CoCsS3Tm (Cmcm), for T = 600 K
functional: r2SCAN+rVV10
v_median of heat carriers along the axis of largest κ: 1.4 km/s
median lifetime of heat-carrying phonons along the direction of highest thermal conductivity: 4.6 ps